Computed values

Calculations on a missing Si atom near the interface of SiO2 on the polar faces of 4H-SiC (interface 2: SiO2 on C-face 4H-SiC(000-1), depth in SiC: 1.3 Å, nearest neighbors of site: 4 C) with HSE (remark: one site in one model; the defect moves or rebonds away from this site; this method missed its lab check) yield an isotropic C-13 hyperfine coupling of the atom with the most spin (charge state -1) of 123.6 MHz.